Formula & Symmetry & System & Functional & Remark & Result \\
\hline
Si$_{2}$Cl$_{6}$(ads) → 2 SiCl$_{3}$(ads) on TaSi$_{2}$(10$\bar{1}$2) with Si termination & - & - & harmonic transition-state theory on RPBE//rev-vdW-DF2 & a lower path, on which other bonds change too, may exist; DFT didn't follow the whole path; the reactant is unbound in this method, so this means little & log10 of the forward rate constant in s⁻¹ (200 °C) -0.5; log10 of the forward rate constant in s⁻¹ (300 °C) 1.8; log10 of the forward rate constant in s⁻¹ (400 °C) 3.4 \\
amorphous HfO$_{2}$ with 6.7 OH per 100 Å² of surface & - & inhibitor layer of HCOOH (bound by HCOOH + OH* → CHO2* + H2O), supercell area of 1.19 nm² & rev-vdW-DF2//r²SCAN+rVV10 & r2SCAN+rVV10 missed its lab check on layers' densities and losses; one patch of a glass that a learned potential made & reaction energy per added molecule (from 5 to 5.9 per nm²) -0.04 eV; reaction energy per added molecule (from 5.9 to 6.7 per nm²) 0.26 eV \\
B-decorated Σ7(321)/[$\bar{1}$11] STGB in fcc-Ir & - & interstitial occupancy, solute areal density of 1.21×10¹⁴ cm⁻² & LAK + Landauer transport & the same calculation in r2SCAN missed its lab check on pure metals' clean boundaries; may not be converged & specific resistance added to the clean boundary's -0.063 fΩ m²; specific resistance 0.754 fΩ m²; mean electron reflection probability 59.8 %; Landauer conductance per area 0.7929 ×10¹⁵ S/m² \\
gas-phase reaction SnF4(NH3) → SnF4 + NH3 & - & - & ωB97M(2)//PBE0-D3(BJ) & not checked against measurements & bond dissociation enthalpy at 298 K 114.1 kJ/mol \\
B2 PdCu & - & r2SCAN-optimized geometry & r²SCAN + Boltzmann transport with a constant mean free path & not checked against measurements & transverse orbital magnetoresistance Δρ/ρ (averaged over three axes, with field times mean free path at 100 T nm) 1.4 %; transverse orbital magnetoresistance Δρ/ρ (averaged over three axes, with field times mean free path at 1000 T nm) 27 %; longitudinal orbital magnetoresistance Δρ/ρ (averaged over three axes, with field times mean free path at 100 T nm) 0.65 %; longitudinal orbital magnetoresistance Δρ/ρ (averaged over three axes, with field times mean free path at 1000 T nm) 8.4 % \\
amorphous In-Ga-O with In:Ga = 1:5 & - & Ga atom (bonded to 5 O; 3.05 Å from the defect) at interstitial H (charge -1; as a hydroxyl; nearest metals Ga at 2.5 Å, In at 2.6 Å, Ga at 2.7 Å, Ga at 3.0 Å and Ga at 3.1 Å) & LAK on r²SCAN geometries & such values missed their lab check; a learned potential made the glass; metals trap two of the electrons, and in HSE06 such forms are almost never as stable as charge +1 & quadrupole coupling C_Q of ⁷¹Ga 17.4 MHz \\
gaseous TeH(vinyl) & - & name: hydrido(vinyl)tellurium & ωB97M-V//ωB97X-D3(BJ) & not checked against measurements; the ion is at best metastable & adiabatic electron affinity -0.32 eV; anion vertical detachment energy 1.14 eV \\
ZnInGaO$_{4}$ & No. 160 & point defect $\mathrm{La_{Ga}}$, μ$_{i}$ = μ$_{i}$(pure element) for every species & DFT-HSE06 & a hybrid suits this metal reservoir poorly; not checked against measurements & formation energy with Fermi level in mid gap -1.78 eV; most stable charge with Fermi level in mid gap 0.00 e; formation energy with Fermi level at valence band top (charge +1) -2.07 eV; formation energy with Fermi level at valence band top (charge 0) -1.78 eV \\